DFT results

| formula | functional | remark | distance to the nearest Zn atom (at its lowest site) [Å] | height above the clean surface's outermost atom (at its lowest site) [Å] | Bader charge (at its lowest site) [e] | magnitude of its Hirshfeld spin moment (at its lowest site) [μB] |
|---|---|---|---|---|---|---|
| Cl adatom on clean wz-ZnO(10-10), single-adatom limit | r2SCAN+rVV10 | may depend on the cell and k-mesh | 2.36 | 1.81 | -0.62 | 0.00 |